{"formula": "Sn3Au3Pt2Sc5Sb2", "sg": "Imm2", "case": "temperature: 300, bands: hse06, carriers: holes, doping: 19", "xc": "perturbation theory (r²SCAN)", "electronic permittivity, as AMSET was given it": 17.6}
{"formula": "Re8WC", "sg": "Pmn2_1", "xc": "time-dependent r²SCAN", "main peak of electron energy loss by TDDFT [eV]": 28.3}
{"formula": "Pd6Ca2B", "sg": "Fm-3m", "xc": "r2SCAN", "resistivity at 300 K of a square wire 8 nm wide in r2SCAN [μΩ cm]": 29.6}
{"formula": "ordered Cd0.5Zn0.5S", "sg": "Pna2_1", "case": "(010) surface plane", "xc": "r²SCAN+rVV10", "surface energy [J/m2]": 0.59}
{"formula": "ZnPdSc", "sg": "Cmcm", "case": "(001) surface plane", "xc": "r2SCAN", "surface energy [J/m2]": 1.48}
{"formula": "GaSCl", "sg": "P3m1", "case": "(01-13) surface plane", "xc": "r²SCAN+rVV10", "surface energy [J/m2]": 0.35}
{"formula": "CuCsPSe3", "sg": "P2_1/c", "xc": "HSE06", "theoretical band gap [eV]": 2.43}
{"formula": "SnGeTe2", "sg": "Cm", "case": "temperature: 300", "xc": "r2SCAN", "lattice thermal conductivity along c at 300 K by the Boltzmann equation in r2SCAN [W/(m K)]": 1.97}
{"formula": "Ir2Os2SrBaB4", "sg": "P-4m2", "xc": "Meep, on r²SCAN", "wire-grid extinction ratio at 248 nm [dB]": 60.1, "wire-grid transmittance at 248 nm [%]": 41}
{"formula": "Pd4Zn7MgO12", "sg": "P-4m2", "xc": "r2SCAN", "bulk modulus [GPa]": 157}
{"formula": "Cu2Ni2MnGd", "sg": "Imm2", "case": "(101) surface plane", "xc": "r2SCAN", "surface energy [J/m2]": 1.56}
{"formula": "LaPbTlSi3O9", "sg": "P-1", "case": "temperature: 300", "xc": "HSE06", "lattice thermal conductivity in HSE06 at 300 K in the best direction [W/(m K)]": 0.87, "mean lattice thermal conductivity with one isotope of each element at 300 K by the Boltzmann equation in HSE06 [W/(m K)]": 0.78, "share of the heat-carrying phonons' scattering that is by four-phonon collisions at 300 K by the Boltzmann equation in HSE06 [%]": 17.6, "free path beyond which half of the heat is carried at 300 K by the Boltzmann equation in HSE06 [nm]": 1.7, "lattice thermal conductivity along a at 300 K by the Boltzmann equation in HSE06 [W/(m K)]": 0.85, "lattice thermal conductivity along b at 300 K by the Boltzmann equation in HSE06 [W/(m K)]": 0.73}
{"formula": "calcium metaborate-I", "xc": "HSE06, on the structure from r²SCAN", "electronic permittivity in HSE06": 2.65}
{"formula": "IrNb6Li", "sg": "Pm-3", "case": "(312) surface plane", "xc": "r2SCAN", "work function [eV]": 3.76}
{"formula": "CoPbSiO4", "sg": "P6_3", "xc": "r²SCAN+U", "shear modulus [GPa]": 27, "Young's modulus [GPa]": 69}
{"formula": "Al2Ga3In", "sg": "P4/mmm", "xc": "PBEsol", "density [g/cm³]": 5.67, "energy above competing phases [meV/atom]": 45, "states at Fermi level [per eV per atom]": 0.40}